Calculated properties

DFT-PBEsol run on As2Li4Y(10-11) (R-3m, No. 166) finished: work function = 1.88 eV
r2SCAN+rVV10 run on Cu2NaO2 (Pnma, No. 62) finished: calculated least direct gap = 1.02 eV
r2SCAN+U+rVV10 run on Fe7Ge5O18 (P1) finished: volume = 10.1 Å³ per atom
DFT-r2SCAN run on PtSbSi(001) (Pbca, No. 61) finished: work function = 5.03 eV
DFT-r2SCAN run on Ta2Ga (I4/mcm), (112) surface finished: surface energy = 2.45 J/m²
r2SCAN+DMFT at 600 K with a fixed double counting run on L10 FePd (P4/mmm, No. 123) finished: resistivity's change with a tenth of the assumed scattering rate = 6 %, paramagnet's power factor at 600 K by DMFT = 1.1 μW/(cm K²), paramagnet's electronic thermal conductivity at 600 K by DMFT = 14.4 W/(m K)
DFT-r2SCAN run on O4Rb2Ru(102) (Pnma, No. 62) finished: surface energy = 0.26 J/m²
HSE06+D3 run on GeSb4Se7 (P-3m1, No. 164) (remark: without spin-orbit coupling) finished: calculated band gap = 0.11 eV